DFT results

## cesium tin hydride CsSnH (Ama2)
DFT-HSE06 results
computed bandgap energy: 1.1 eV

## ordered Hg0.4Cd0.6S0.8Se0.2 (R3m)
DFT-PBEsol results
computed bandgap energy: 0.0 eV

## cubic perovskite RbTaO3
DFT-PBEsol results
computed bandgap energy: 2.1 eV

## ordered Mg0.5Cd0.5S (I-42d)
r2SCANh results
computed bandgap energy: 3.3 eV

## yttrium palladium oxide Y2Pd2O5 (P42/m)
DFT-HSE06 results
computed bandgap energy: 3.0 eV

## Ge (Cmcm)
DFT-HSE06 results
computed bandgap energy: 0.8 eV

## Sr6S5Se (C2/m), +1.5% (001) biaxial strain
DFT-HSE06 results
computed bandgap energy: 3.3 eV

## Zn2HgGe3As6 (C2)
WC results
computed bandgap energy: 0.0 eV

## Mg-Cu compound Mg5Cu3 (Cmmm), lattice parameters set to Mg5Au3 values
HISS results
computed bandgap energy: 0.0 eV

## PbMgSSe (C2/m)
GW (G₀W₀@r2SCAN) results
computed bandgap energy: 2.5 eV

## BaGaAs (P3m1), on the lattice of BaGaSb
mTASK results
computed bandgap energy: 1.0 eV

## Mo-Zn compound MoZn5 (Cmmm)
DFT-HSE06 results
computed bandgap energy: 0.0 eV